First-principles data

r²SCAN run on O₆V₂Zn (Amm2, No. 38), under biaxial strain of +2% in the (001) plane, other dimensions fixed (remark: doubtful: two programs disagree under PBEsol) finished: minimum first-shell distance around V = 1.567 Å